First-principles data

According to LAK on r2SCAN geometries, an O atom (bonded to 2 In and 2 Zn at 2.03 to 2.16 Å) in underdense amorphous InGaZnO4 of density 5.24 g/cm³ (defect-free, quenched sample 2) (remark: such values missed their lab check; a learned potential made the glass; the sign means little, as η is near 1) has an electric quadrupole coupling constant C_Q of the O-17 nucleus of -2.15 MHz.